Co8 Ga3 Ge1 Zn4 (space group C2/m, monoclinic) was studied in r2SCAN, where its modulus of rigidity equals 89 GPa and its Young modulus equals 223 GPa.
Within r²SCAN+rVV10, Hg2 Mg1 Se3 (space group Imm2, orthorhombic) is found to have a modulus of rigidity of 14 GPa and a Young modulus of 38 GPa.
Within r²SCAN+rVV10, Ge1 Ti2 (space group P-62m, hexagonal) is found to have a modulus of rigidity of 83 GPa and a Young modulus of 209 GPa.
BaAl2Si2O8 (space group P-3) was studied in r²SCAN+rVV10, where its modulus of rigidity equals 39 GPa and its Young modulus equals 102 GPa. Measurements on BaAl2Si2O8 (celsian, C2/c) find a Young's modulus of 100 GPa (298 K, flexure modulus).
Within r2SCAN, Fe1 P4 Si4 (space group P1, triclinic) is found to have a modulus of rigidity of 100 GPa and a Young modulus of 235 GPa.
Pd1 Te5 (space group P2/m, monoclinic) was studied in r2SCAN, where its modulus of rigidity equals 18 GPa and its Young modulus equals 46 GPa.
Within r2SCAN, K2 Mg2 O3 (space group P21/c, monoclinic) is found to have a modulus of rigidity of 38 GPa and a Young modulus of 97 GPa.
Within LDA, Al2 Co1 Hf1 (space group Cmcm, orthorhombic) is found to have a modulus of rigidity of 79 GPa and a Young modulus of 202 GPa.
Cu1 Nb5 (space group P4/mmm, tetragonal) was studied in r2SCAN, where its modulus of rigidity equals 35 GPa and its Young modulus equals 99 GPa.
Ti3V2Mn3 (space group Immm) was studied in r2SCAN, where its modulus of rigidity equals 71 GPa and its Young modulus equals 173 GPa.
defect chalcopyrite CdAl2Te4 was studied in r2SCAN, where its modulus of rigidity equals 18 GPa and its Young modulus equals 44 GPa.
Ag3Cd (space group I4/mmm) was studied in r2SCAN, where its modulus of rigidity equals 27 GPa and its Young modulus equals 73 GPa.
Al1 Co1 Li2 O4 (space group C2/m, monoclinic) was studied in r²SCAN+rVV10, where its modulus of rigidity equals 113 GPa and its Young modulus equals 275 GPa.
Li1 N3 Ta2 (space group Immm, orthorhombic) was studied in r2SCAN, where its modulus of rigidity equals 185 GPa and its Young modulus equals 452 GPa.
Within r2SCAN, ZrMoAl (space group Amm2) is found to have a modulus of rigidity of 66 GPa and a Young modulus of 172 GPa.
B2 Hf3 Ir5 (space group P4/mbm, tetragonal) was studied in r²SCAN+rVV10, where its modulus of rigidity equals 143 GPa and its Young modulus equals 367 GPa.
B12 Pr1 (space group Fm-3m, cubic) was studied in r2SCAN, where its modulus of rigidity equals 210 GPa and its Young modulus equals 478 GPa.
C18 Rh17 Si1 V36 (space group P-6m2, hexagonal) was studied in r2SCAN, where its modulus of rigidity equals 110 GPa and its Young modulus equals 290 GPa.
Within r2SCAN, In3 N2 Y9 (space group P-3m1, trigonal) is found to have a modulus of rigidity of 44 GPa and a Young modulus of 109 GPa.
Sn1 Y1 Zr2 (space group P4/mmm, tetragonal) was studied in r2SCAN, where its modulus of rigidity equals 39 GPa and its Young modulus equals 100 GPa.
Within r2SCAN, Al1 Sb3 Zr5 (space group P63/mcm, hexagonal) is found to have a modulus of rigidity of 71 GPa and a Young modulus of 178 GPa.
Ti16C5N3 (space group R-3m) was studied in r2SCAN, where its modulus of rigidity equals 60 GPa and its Young modulus equals 158 GPa.
C3H4O2N2 (space group C2/c) was studied in r²SCAN+rVV10, where its modulus of rigidity equals 11 GPa and its Young modulus equals 27 GPa.
Within r²SCAN+rVV10, O1 Sc1 Y3 (space group Pm-3m, cubic) is found to have a modulus of rigidity of 39 GPa and a Young modulus of 98 GPa.